aluminium nitride, complex formed by a hydrogen interstitial defect and a titanium atom occupying an aluminum lattice site, charge +1, spin 1/2, about Cs symmetry, nucleus: H with 1 N at 1.03 Å, part of the defect, 3.16 Å from the atom with the most spin by DD-PBE0 on HSE06 geometries (remark: this charge is never the stable one) -> isotropic hyperfine constant a of the ¹H nucleus -7.83 MHz, ¹H anisotropic hyperfine constant b (A∥ = a + 2b) 2.49 MHz, net spin within the atom's Voronoi cell 0.006 electrons